Computed values

1. tetragonal Ag1 Al2 P1 Se2 in I$\bar{4}$m2: hybrid DFT (HSE06) calculated minimum direct energy gap 2.23 eV
2. tetragonal calcium magnesium orthosilicate in I$\bar{4}$: r2SCAN+rVV10 calculated minimum direct energy gap 5.95 eV
3. monoclinic Br1 Hg2 in C2/m: r2SCAN+rVV10 calculated minimum direct energy gap 0.56 eV
4. cubic Br3 Cs1 In1 in Fm$\bar{3}$m: hybrid DFT (HSE06) calculated minimum direct energy gap 1.82 eV
5. Mg5ScAl7Si5N18 in P1: hybrid DFT (HSE06) calculated minimum direct energy gap 5.22 eV
6. rhombohedral Bi1 O6 Rb1 Ti2 in R3m: hybrid DFT (HSE06) calculated minimum direct energy gap 4.15 eV
7. trigonal As1 Br1 In2 Se1 in P3m1: hybrid DFT (HSE06) calculated minimum direct energy gap 0.82 eV, D$_{calc}$ 5.06 g/cm^3, ΔE vs. competing phases 70 meV atom⁻¹
8. orthorhombic As4 Ba2 In2 Mg1 in C222: hybrid DFT (HSE06) calculated minimum direct energy gap 0.81 eV, D$_{calc}$ 5.42 g/cm^3